Simulation summary

rev-vdW-DF2 run on (110)-oriented silicon with hydrogen surface termination outside the reaction site, band of the rock of SiH3 bonded to Si (2 modes per cell) at the reacting site before the step SiH3* → SiH* + H2(g) (at two bonded surface atoms (Si-SiH3 and Si-H)), lateral cell size 1.3 nm² (remark: not checked against measurements) finished: IIR per cell (E ⊥ surface) = 1.7 km/mol
PBEsol run on SiO₂ (amorphous, surface OH: 4.1 nm⁻²), band of the Si-O stretch of OH bonded to Si (mixed with the bend of OH bonded to Si; motion of the slab's own bonds; one mode per cell) at the reacting site after the step O-H* + SiCl4 → O-SiCl3* + HCl, lateral cell size 1.5 nm² (remark: not checked against measurements; one small patch, and a learned potential made the glass; the product may have lower forms; rough, from few k-points) finished: per-cell infrared absorption intensity summed over x and y in the surface plane = 410 km/mol
PBEsol run on β-Si3N4(0001) with 6.0 NH2 and 6.0 NH per nm², band of the antisymmetric N-H stretch of weakly hydrogen-bonded NH2 bonded to Si (2 modes per cell) at the reacting site after the step N-H* + Si(nPr)Cl3 → N-Si(nPr)Cl2* + HCl, 1.5 nm² cell (remark: not checked against measurements; the product may have lower forms; rough, from few k-points) finished: per-cell infrared absorption intensity summed over x and y in the surface plane = 410 km/mol